Computed values

PET-OMat-S (machine-learned potential) run on CoGeIrMn [F-43m, no. 216], iron atom occupying an iridium lattice site, substituted fraction x = 1/8 finished: substitution energy = 0.13 eV